Simulation summary

formula & space group & system & method & electron affinity χ [eV] \\
\hline
orthorhombic Rh2O3 (rhodium oxide) & Pbcn & (100) surface plane, 3.6 Å thick film & r²SCAN & 4.22 \\